* HoTl2In5 (space group P4/mmm): DFT (r2SCAN) formation energy -0.22 eV per atom
* Ga9Ni7 (space group P-3m1, trigonal): DFT (r2SCAN) formation energy -0.39 eV per atom
* BaH2Pd (space group I4/mcm, tetragonal): DFT-PBEsol formation energy -0.56 eV per atom
* Ca3OSi (space group Pnma, orthorhombic): r2SCAN+rVV10 formation energy -1.68 eV per atom
* CaGeTe2 (space group Pm, monoclinic): r2SCAN+rVV10 formation energy -0.95 eV per atom
* L12 Cu3Al (space group Pm-3m): DFT-PBEsol formation energy -0.19 eV per atom; vs measured: Cu3Al (phase not stated): formation enthalpy -16.8 kcal/mol (298 K)
* COTi3 (space group Imm2, orthorhombic): DFT (r2SCAN) formation energy -1.60 eV per atom
* AcHMgSn (space group P4/nmm, tetragonal): r2SCAN+rVV10 formation energy -0.73 eV per atom